Calculated properties

CuCo₅ (space group Cmmm, No. 65) / r2SCAN meta-GGA / energy of formation 0.04 eV/atom
AuGaP2Se6 (space group P-31c) / HSE06+D3 / calculated band gap 1.02 eV
CoCuO4 (space group I41md) / PET-OMat-S (machine-learned potential) / lowest optical phonon at the zone centre (negative if imaginary) -109.5 cm⁻¹
TaPd3Si5 (space group Imm2) / r2SCAN meta-GGA / lattice constant a 4.074 Å / lattice constant b 13.07 Å / lattice constant c 5.607 Å / density 7.123 g/cm³ / mean distance to the nearest neighbour 2.489 Å
PtAl₅ (space group P3̄m1, No. 164) / WC / calculated band gap 0.00 eV
Ti3GaN (space group Cmcm) / MACE-MPA-0 (machine-learned potential) / bulk modulus 145 GPa
Sc₄Ag₂AuAl (space group R3̄m, No. 166) / r2SCAN meta-GGA / energy of formation -0.51 eV/atom
Li₂CdSnS₄ (space group I4̄2m, No. 121) / r2SCANh / calculated band gap 3.05 eV; vs experimental value: Li2CdSnS4 (orthorhombic, Pmn21): band gap = 3.26 eV